First-principles data

When a neutral Sn vacancy (site 1 of 3) in Sn5Ge11 [Pmm2] (32-atom cell) is calculated with DFT-PBE, the density of states within about 0.4 eV of the Fermi level is 0.224 states/eV per atom.
When a neutral Ti-on-Au antisite in β-Ti3Au [Pm-3n] (32-atom cell) is calculated with r2SCAN+rVV10, the density of states within about 0.4 eV of the Fermi level is 1.162 states/eV per atom.
When ZrTaNbN3 [Cm] is calculated with DFT-PBE, the density of states within about 0.4 eV of the Fermi level is 0.328 states/eV per atom.
We ran r2SCAN+D3(BJ)-ATM on LaS [I4/mmm] and found that its density of states within about 0.4 eV of the Fermi level is 0.497 states/eV per atom and its highest zone-centre vibration of the computed cell is 264.1 cm⁻¹.
When substitutional Ga on the Ag site (9-fold site) in AgYMg [P31m] (substituted fraction x = 1/9) is calculated with DFT-PBEsol, the density of states within about 0.4 eV of the Fermi level is 0.815 states/eV per atom.
We ran DFT-PBEsol on a neutral Si interstitial in alpha-ThSi2-type LaSi2 [I41/amd] (30-atom cell) and found that its density of states within about 0.4 eV of the Fermi level is 0.485 states/eV per atom.
When a sheet of Ta3SeS5 is calculated with DFT-PBE (remark: doubtful), the density of states within about 0.4 eV of the Fermi level is 0.617 states/eV per atom.
We ran DFT-PBE on NbTiZr2Ba4O12 [I4/mmm] (remark: doubtful) and found that its density of states within about 0.4 eV of the Fermi level is 0.182 states/eV per atom.